| compound | symmetry | method | result |
|---|---|---|---|
| Mn3GeO6 | No. 146 | r²SCAN+U | electrons per atom (filled shells, O 2p) 5.1; band centre from the valence band top (filled shells, O 2p) -4.05 eV |
| Y2PdPt9 | No. 123 | r²SCAN | electrons per atom (filled shells, Y 4d) 2.2; band centre from the Fermi level (filled shells, Y 4d) -3.54 eV; electrons per atom (filled shells, Pd 4d) 9.3; band centre from the Fermi level (filled shells, Pd 4d) -2.53 eV; electrons per atom (filled shells, Pt 5d) 9.0; band centre from the Fermi level (filled shells, Pt 5d) -3.14 eV |
| CsTl2Mn3Cl9 | No. 166 | r²SCAN+U+rVV10 | electrons per atom (filled shells, Cs 5p) 6.0; band centre from the valence band top (filled shells, Cs 5p) -6.67 eV; electrons per atom (filled shells, Tl 6s) 2.0; band centre from the valence band top (filled shells, Tl 6s) -3.66 eV; electrons per atom (filled shells, Tl 6p) 0.6; electrons per atom (filled shells, Mn 3d) 5.2 |
| Tl2Ag2NpSe4 | C2/m | r²SCAN+rVV10 | electrons per atom (filled shells, Np 5f) 4.0; band centre from the valence band top (filled shells, Np 5f) -0.97 eV; electrons per atom (filled shells, Se 4p) 4.5; band centre from the valence band top (filled shells, Se 4p) -2.33 eV |
| Sc3Pd2Al3Si | No. 189 | r²SCAN | electrons per atom (filled shells, Sc 3d) 1.8; band centre from the Fermi level (filled shells, Sc 3d) -2.35 eV; electrons per atom (filled shells, Pd 4d) 9.3; band centre from the Fermi level (filled shells, Pd 4d) -3.93 eV; electrons per atom (filled shells, Al 3p) 2.3; band centre from the Fermi level (filled shells, Al 3p) -3.40 eV |
| Hf2Pd | I4/mmm | r²SCAN | electrons per atom (filled shells, Hf 5d) 3.0; band centre from the Fermi level (filled shells, Hf 5d) -1.87 eV; electrons per atom (filled shells, Pd 4d) 9.2; band centre from the Fermi level (filled shells, Pd 4d) -3.92 eV |
| SrIr4Ge6 | No. 121 | r²SCAN | electrons per atom (filled shells, Ir 5d) 8.1; band centre from the Fermi level (filled shells, Ir 5d) -3.66 eV; electrons per atom (filled shells, Ge 4s) 1.5; band centre from the Fermi level (filled shells, Ge 4s) -9.27 eV; electrons per atom (filled shells, Ge 4p) 2.7; band centre from the Fermi level (filled shells, Ge 4p) -4.02 eV |
| AcHAt2 | No. 160 | r²SCAN+rVV10 | electrons per atom (filled shells, At 6p) 5.1; band centre from the valence band top (filled shells, At 6p) -1.13 eV |
| CuAl2Cr3S8 | No. 160 | r²SCAN | electrons per atom (filled shells, Cu 3d) 9.7; band centre from the valence band top (filled shells, Cu 3d) -1.56 eV; electrons per atom (filled shells, Al 3p) 1.6; electrons per atom (filled shells, Cr 3d) 4.7; band centre from the valence band top (filled shells, Cr 3d) -2.37 eV; electrons per atom (filled shells, S 3p) 4.7 |
| Zn3AsI3 | No. 6 | r²SCAN+rVV10 | electrons per atom (filled shells, I 5p) 5.5; band centre from the valence band top (filled shells, I 5p) -2.67 eV |
| Nd3IrO7 | No. 14 | r²SCAN | electrons per atom (filled shells, Nd 5d) 1.2; band centre from the valence band top (filled shells, Nd 5d) -3.09 eV; electrons per atom (filled shells, Ir 5d) 6.4; band centre from the valence band top (filled shells, Ir 5d) -4.15 eV; electrons per atom (filled shells, O 2p) 4.9; band centre from the valence band top (filled shells, O 2p) -2.85 eV |
| Ca2Au2In | No. 71 | r²SCAN | electrons per atom (filled shells, Au 5d) 9.8; band centre from the Fermi level (filled shells, Au 5d) -4.83 eV; electrons per atom (filled shells, In 5s) 1.6; band centre from the Fermi level (filled shells, In 5s) -5.52 eV; electrons per atom (filled shells, In 5p) 3.1; band centre from the Fermi level (filled shells, In 5p) -2.15 eV |